Simulation summary

According to r2SCAN+rVV10, B0.57Ca0.18Si0.16Al0.09Ox glass (remark: a learned potential made the glass) has an electronic dielectric constant εel of 2.45 and a static relative permittivity of 6.28.
According to r2SCAN+rVV10, Si0.68Ca0.32Ox glass (remark: a learned potential made the glass) has an electronic dielectric constant εel of 2.49 and a static relative permittivity of 6.57.
According to r2SCAN+rVV10, As–Se glass (11 at.% As and 89 at.% Se) (remark: a learned potential made the glass) has an electronic dielectric constant εel of 7.65 and a static relative permittivity of 9.34.
At the r2SCAN+rVV10 level, Ga0.5Ge0.3W0.2Ox glass (remark: a learned potential made the glass) shows an electronic dielectric constant εel of 3.21 and a static relative permittivity of 9.48.
At the r2SCAN+rVV10 level, gallium tin indium oxide glass (Ga0.39Sn0.32In0.29O1.66) (remark: a learned potential made the glass) shows an electronic dielectric constant εel of 4.07 and a static relative permittivity of 13.9.
At the r2SCAN+rVV10 level, amorphous Nb35Ti7Te58 oxide (remark: a learned potential made the glass) shows an electronic dielectric constant εel of 4.77 and a static relative permittivity of 24.6.
According to r2SCAN+rVV10, Zr-Al-Sr-La-O-N glass (cation ratio Zr:Al:Sr:La = 64:17:14:5, N/(N+O) = 0.38) (remark: a learned potential made the glass) has an electronic dielectric constant εel of 5.06 and a static relative permittivity of 21.0.
According to r2SCAN+rVV10, amorphous Ti51Pb40Nb9 oxide (remark: a learned potential made the glass) has an electronic dielectric constant εel of 5.12 and a static relative permittivity of 28.3.